Computed values

When NbVMn₂(110) in P4/mmm, no. 123 (8.3 Å film) is calculated with vdW-DF2 (remark: doubtful: it includes the strain energy of another functional's geometry), the surface energy is 2.15 J/m².

We ran r2SCAN+D3(BJ) on an ultrathin sheet of Hf₂ZrNbS₈ in Pm, no. 6 (2 layers) and found that its cleavage energy is 0.39 J/m².

We ran PBEsol on fluorine at the oxygen position (F_{O}) (next to 2 Sn) in Ba₃ScSn₂O₉ in P3̄m1, no. 164 (1 in 18) and found that its substitution energy is -2.70 eV.

When Ba6Sr8Ca in R-3 is calculated with PET-OMAD-S (machine-learned potential), the elastic constant C44 is 3.60 GPa, the Poisson's ratio (Hill average) is 0.297, the longitudinal speed of sound in a polycrystal is 2.244 km/s, the transverse speed of sound in a polycrystal is 1.205 km/s and the elastic Debye temperature is 105.5 K.

When TiNbNi in Ima2, no. 46 is calculated with PBEsol, the bulk modulus is 181 GPa.

When a neutral Te vacancy (site 2 of 3) in TiPtSTe3 in P3m1 (24-atom cell, from the pure elements) is calculated with rVV10, the defect formation energy is 1.29 eV.

When Hf₂SnSe₄Te₂ in P3m1, no. 156 is calculated with r2SCAN, the density of states within about 0.4 eV of the Fermi level is 0.166 states/eV per atom.

When neutral antisite vanadium on the silver sublattice (site 1 of 2) in VPd₁₂Ag₃ in P4/mmm, no. 123 (32-atom cell) is calculated with r2SCAN, the spin polarisation near the Fermi level is 19.72 % and the largest spin moment on one atom is 1.893 μB.